Calculated properties

Formula & Symmetry & Theory & Elastic stiffness c11 [GPa] & Elastic stiffness c12 [GPa] & Elastic stiffness c13 [GPa] & Elastic stiffness c33 [GPa] & Elastic stiffness c44 [GPa] \\
\hline
Ag5FCl4 & I4/mmm & GFN1-xTB (tight binding) & 75.32 & 51.69 & 39.18 & 93.84 & -11.02 \\